Calculations on the perovskite modification of SrZrO3 ((001) film at -1% biaxial strain, space group P21/m, pseudocubic axes a ≤ b, single domain at 0 K and fixed strain) with LDA (remark: not checked against measurements) yield a lowest principal static permittivity of 26.6, a middle principal static permittivity of 30.9 and a highest principal static permittivity of 33.5.